clean Ru(0001) surface, reaction Ru(EtCp)2 → C14H17Ru* + H* (by C-H scission; Ru(EtCp)2 = bis(ethylcyclopentadienyl)ruthenium) at a full inhibitor layer of 1,3-diisopropylimidazol-2-ylidene (bound by IiPr → C9H15N2* + ½ H2; 1.9 per nm²), less one molecule per cell,, 1.57 nm² supercell by r²SCAN+rVV10 => Bader partial charge on the reacting Ru atom in the transition-state structure 0.07 e, Bader partial charge on the reacting C atom in the transition-state structure -0.32 e, Bader partial charge on the reacting H atom in the transition-state structure -0.02 e